DFT results

PBE gives Tl2SnCl6 (space group Fm-3m) (-0.8% biaxial strain in the (110) plane) (remark: doubtful) a harmonic average of the effective mass of holes over crystal directions of 1.772 mₑ.